DFT results

With BEEF-vdW, we obtain for neutral Co on the Cu site (next to 4 Co and 8 Cu) in CoAgCu₆ in P4/mmm, no. 123 (32-atom cell) a density of states N(E) averaged over approximately EF ± 0.4 eV of 0.612 states/eV per atom, an electron spin polarization in an energy window around EF of -52.95 %, a net spin magnetic moment per cell of 6.75 Bohr magnetons and a maximum site-projected spin moment of 1.700 Bohr magnetons.

With BEEF-vdW, we obtain for Y substituting for Hf (6-fold site) in Hf3Co4Ge2Si2 in C2/m (1 in 9) a density of states N(E) averaged over approximately EF ± 0.4 eV of 0.658 states/eV per atom.

With r2SCAN meta-GGA, we obtain for neutral Ti on the Ir site (8-fold site) in MgTi₂FeIr₂Ga₂ in P4̄m2, no. 115 (32-atom cell) a density of states N(E) averaged over approximately EF ± 0.4 eV of 0.576 states/eV per atom, an electron spin polarization in an energy window around EF of -1.21 %, a net spin magnetic moment per cell of 8.339 Bohr magnetons and a maximum site-projected spin moment of 2.046 Bohr magnetons.

Calculations on a Hf-for-Ba substitution (site 1 of 2) in Ba₃CaRu₂O₉ in P3̄m1, no. 164 (1 in 6) with r2SCAN meta-GGA (remark: doubtful: the average over energy may be far from the value at the Fermi level itself, and can even change the other way) yield a density of states N(E) averaged over approximately EF ± 0.4 eV of 0.633 states/eV per atom.

With HSE06 hybrid DFT, we obtain for Ba₂Nb₅O₉ in P4/mmm, no. 123 a density of states N(E) averaged over approximately EF ± 0.4 eV of 0.119 states/eV per atom.

Calculations on V₂W₃C₂N₃ in P3m1, no. 156 with BEEF-vdW yield a density of states N(E) averaged over approximately EF ± 0.4 eV of 0.264 states/eV per atom.

With DFT-LDA, we obtain for a neutral N vacancy defect in Ti₆CN₂O₃ in P1̄, no. 2 (36-atom cell) a density of states N(E) averaged over approximately EF ± 0.4 eV of 0.495 states/eV per atom.

Calculations on a Bi-for-W substitution (next to 4 Mo and 4 W) in TaW₃Mo₂ in P4/mmm, no. 123 (1 in 12) with r2SCAN+rVV10 yield a density of states N(E) averaged over approximately EF ± 0.4 eV of 0.526 states/eV per atom.

With DFT (PBEsol), we obtain for Sc2ZrCoCu2Al3 in Amm2 a density of states N(E) averaged over approximately EF ± 0.4 eV of 0.864 states/eV per atom.

With HSE06 hybrid DFT, we obtain for K₂UBr₆ in Fm3̄m, no. 225 (remark: doubtful) a density of states N(E) averaged over approximately EF ± 0.4 eV of 0.466 states/eV per atom and an electron spin polarization in an energy window around EF of 100 %.

With DFT (PBEsol), we obtain for a neutral N vacancy defect in Hf₆C₃N₂O in P1̄, no. 2 (36-atom cell) a density of states N(E) averaged over approximately EF ± 0.4 eV of 0.248 states/eV per atom.

Calculations on a Sn-for-Ga substitution (next to 6 Ga and 6 Ti) in Ti₃TaGa₂N₂ in P3m1, no. 156 (1 in 8) with r2SCAN meta-GGA yield a density of states N(E) averaged over approximately EF ± 0.4 eV of 0.437 states/eV per atom.

Calculations on Zr2BTe in P63/mmc with PBEsol+SOC yield a density of states N(E) averaged over approximately EF ± 0.4 eV of 0.453 states/eV per atom.

With AM05, we obtain for neutral Rh on the Hf site in Hf₃Rh₂In₃ in P31m, no. 157 (48-atom cell) a density of states N(E) averaged over approximately EF ± 0.4 eV of 0.487 states/eV per atom.

With DFT (PBEsol), we obtain for YWO4 in Cmmm a density of states N(E) averaged over approximately EF ± 0.4 eV of 0.439 states/eV per atom.

With N12, we obtain for Fe₃Co₃Pt₂ in Fmmm, no. 69 a density of states N(E) averaged over approximately EF ± 0.4 eV of 1.126 states/eV per atom, an electron spin polarization in an energy window around EF of -33.45 % and a maximum site-projected spin moment of 2.612 Bohr magnetons.

With r2SCAN meta-GGA, we obtain for a Pb-for-As substitution (site 3 of 3) in Ca₂NbNi₃As₄ in C222, no. 21 (1 in 12) a density of states N(E) averaged over approximately EF ± 0.4 eV of 0.463 states/eV per atom.

Calculations on Cr substituting for Fe in FePd5Au2 in I4/mmm (1 in 4) with HISS yield a density of states N(E) averaged over approximately EF ± 0.4 eV of 0.377 states/eV per atom, an electron spin polarization in an energy window around EF of -19.20 % and a maximum site-projected spin moment of 3.926 Bohr magnetons.

Calculations on a Sn-for-Zn substitution (next to 4 Mg and 8 Pt) in MgPt₄Zn₃ in I4/mmm, no. 139 (1 in 15) with HSE06 hybrid DFT (remark: doubtful) yield a density of states N(E) averaged over approximately EF ± 0.4 eV of 0.196 states/eV per atom.

Calculations on a neutral Ta vacancy defect (3-fold site) in Ta₃GaC₂ in P6₃/mmc, no. 194 (48-atom cell) with HSE06 hybrid DFT yield a density of states N(E) averaged over approximately EF ± 0.4 eV of 0.191 states/eV per atom.

Calculations on a neutral Ge vacancy defect (next to 4 Ni, 1 Pd and 4 Rh) in RhPdNi₂Ge₂ in P4mm, no. 99 (24-atom cell) with r2SCAN meta-GGA yield a density of states N(E) averaged over approximately EF ± 0.4 eV of 0.694 states/eV per atom.

With DFT (PBEsol), we obtain for a Ga-for-Al substitution (12-fold site) in ZrCu₄Al₈ in C2/m, no. 12 (1 in 16) a density of states N(E) averaged over approximately EF ± 0.4 eV of 0.345 states/eV per atom.

With HISS, we obtain for Y₂RuAgC in P4/mmm, no. 123 a density of states N(E) averaged over approximately EF ± 0.4 eV of 0.363 states/eV per atom.

Calculations on a Co-for-Ge substitution in D019 Fe₃Ge (1 in 6) with HSE06 hybrid DFT yield a density of states N(E) averaged over approximately EF ± 0.4 eV of 0.343 states/eV per atom, an electron spin polarization in an energy window around EF of -38.22 %, a net spin magnetic moment per cell of 55.94 Bohr magnetons and a maximum site-projected spin moment of 3.194 Bohr magnetons.

Calculations on Au₇AgIn₂Sb₂ in C2/m, no. 12 with r2SCAN meta-GGA yield a density of states N(E) averaged over approximately EF ± 0.4 eV of 0.387 states/eV per atom.

With r2SCAN meta-GGA, we obtain for a neutral Ni vacancy defect (next to 4 Al, 4 Cu and 6 Ni) in Ni₃CuAl₂ in P4/mmm, no. 123 (24-atom cell) (remark: doubtful: the average over energy may be far from the value at the Fermi level itself, and can even change the other way) a density of states N(E) averaged over approximately EF ± 0.4 eV of 0.446 states/eV per atom.

Calculations on V₆AlFeN₂ in Amm2, no. 38 with DFT (PBEsol) yield a density of states N(E) averaged over approximately EF ± 0.4 eV of 0.887 states/eV per atom, a Hill shear modulus of 89.80 GPa, an aggregate Young's modulus Y (VRH) of 237.8 GPa, a maximum zone-centre vibrational frequency of the computational cell of 647.4 1/cm, an excess enthalpy over a mechanical mixture of Cmcm V₃FeN and Cmcm V₃AlN of 10.10 meV/atom and a Poisson's ratio (Hill) of 0.324.

Calculations on Zr₃AgZn₂ in P4/mmm, no. 123 with DFT (PBEsol) yield a density of states N(E) averaged over approximately EF ± 0.4 eV of 0.764 states/eV per atom.

With r2SCAN meta-GGA, we obtain for a Ni-for-Pt substitution in PtAl₈ in I4/mmm, no. 139 (1 in 8) a density of states N(E) averaged over approximately EF ± 0.4 eV of 0.372 states/eV per atom.

Calculations on BaCaSr2Cd4 in Pm with HSE06 hybrid DFT yield a density of states N(E) averaged over approximately EF ± 0.4 eV of 0.719 states/eV per atom and an excess enthalpy over a mechanical mixture of R3m BaSrCd₂ and R3m CaSrCd₂ of 3.233 meV/atom.

Calculations on Si substituting for Ge in YNi2GeP in I4mm (1 in 5) with TASK yield a density of states N(E) averaged over approximately EF ± 0.4 eV of 0.462 states/eV per atom.

Calculations on a Mo-for-Ti substitution in TiRu₂Ni₂Al₃ in Cm, no. 8 (1 in 4) with HSE06 hybrid DFT yield a density of states N(E) averaged over approximately EF ± 0.4 eV of 0.333 states/eV per atom.